Computed values

low-density a-InGaZnO$_4$ (ρ = 5.53 g/cm³), O atom (bonded to 1 In and 2 Ga; 3.78 Å from the defect) at interstitial H (charge -1; as a hydroxyl; nearest metals In at 2.5 Å, In at 2.7 Å, Zn at 2.7 Å, In at 2.7 Å and In at 2.9 Å) by HSE06 on r²SCAN geometries (remark: such values missed their lab check; a learned potential made the glass; metals trap two of the electrons, and in HSE06 such forms are almost never as stable as charge +1; includes a lasting rearrangement of the glass) => quadrupole coupling C_Q of ¹⁷O 5.71 MHz